DFT results

PET-OMat-S (machine-learned potential) predicts that FeNi$_{2}$O$_{6}$Sb (space group R3) has a lowest q = 0 optical phonon frequency ν$_{opt}$ (minus sign if imaginary) of 156.3 1/cm.